Computed values

optB86b-vdW predicts that a sheet of MnPSe3 (remark: not the ground state) has a N(E) within ~0.2 eV of EF of 0.420 states/eV per atom, a spin polarization around the Fermi energy of 57.22 % and a largest atomic spin magnetic moment of 3.984 μ_B.
PBE predicts that Ba3Ca3GaBiO2 (P-4m2) (remark: doubtful) has a N(E) within ~0.2 eV of EF of 0.224 states/eV per atom.
r²SCAN gives NiCuAl2 (P2/m) (+1% biaxial strain in the (001) plane, other dimensions held) a N(E) within ~0.2 eV of EF of 0.346 states/eV per atom and an average band velocity magnitude at EF of 7.018 10⁵ m/s.
WC predicts that SbFeNi2O6 (R3, No. 146) (biaxial ε∥ = +2%, (0001) plane) (remark: doubtful) has a N(E) within ~0.2 eV of EF of 0.379 states/eV per atom and a spin polarization around the Fermi energy of -99.95 %.
PBEsol gives PdO2 (P42/mnm) (at 8 GPa) a N(E) within ~0.2 eV of EF of 0.801 states/eV per atom.
LDA (VWN) predicts that PtNiSi (F-43m) has a N(E) within ~0.2 eV of EF of 0.595 states/eV per atom and an average band velocity magnitude at EF of 6.772 10⁵ m/s.
PBEsol predicts that rock salt InN (Fm-3m, No. 225) (under uniaxial strain of +1.5% in the [001] direction, other dimensions fixed) has a N(E) within ~0.2 eV of EF of 0.039 states/eV per atom, an E(ε) − E(0) of 2.189 meV per atom and a uniaxial stress σ (positive in tension) of 3.925 GPa.
WC predicts that lithium bismuth lead oxide (LiBiPb2O6) (P4/mmm, No. 123) (remark: doubtful) has a N(E) within ~0.2 eV of EF of 0.106 states/eV per atom.
PBE gives BaCaCr2O6 (P4/mmm) (spins ferromagnetic) a N(E) within ~0.2 eV of EF of 0.668 states/eV per atom, a spin polarization around the Fermi energy of 97.21 % and a largest atomic spin magnetic moment of 1.778 μ_B.
PBE predicts that sodium manganese tin telluride (Na2MnSnTe4) (Cm, No. 8) has a N(E) within ~0.2 eV of EF of 0.438 states/eV per atom, a spin polarization around the Fermi energy of 33.14 % and a largest atomic spin magnetic moment of 3.619 μ_B.
LDA (VWN) gives CdHgO2 (P4/mmm) a N(E) within ~0.2 eV of EF of 0.171 states/eV per atom and an average band velocity magnitude at EF of 3.678 10⁵ m/s.
LDA predicts that a sheet of NbMoS3Se has a N(E) within ~0.2 eV of EF of 0.578 states/eV per atom.
PBE predicts that calcium lithium silicide (CaLiSi) (P4/nmm, No. 129) has a N(E) within ~0.2 eV of EF of 0.492 states/eV per atom.
PBE+D3(BJ) gives SnSSe (P-3m1, No. 164) (at the lattice parameters of WSSe) a N(E) within ~0.2 eV of EF of 0.502 states/eV per atom, a second-order elastic constant C11 of 107.2 GPa, a second-order elastic constant C12 of 39.01 GPa, a second-order elastic constant C13 of 69.47 GPa, a second-order elastic constant C33 of 120.6 GPa and a second-order elastic constant C44 of -7.86 GPa.
r²SCAN gives Zr2SiGe (Pmn2_1, No. 31) (biaxial ε∥ = -2%, (001) plane) a N(E) within ~0.2 eV of EF of 0.237 states/eV per atom.
PBEsol gives cadmium tin phosphide (CdSnP2) (R3m, No. 160) (under uniaxial strain of -0.75% in the [0001] direction) a N(E) within ~0.2 eV of EF of 0.135 states/eV per atom, an E(ε) − E(0) of 0.406 meV per atom and a uniaxial stress σ (positive in tension) of -0.669 GPa.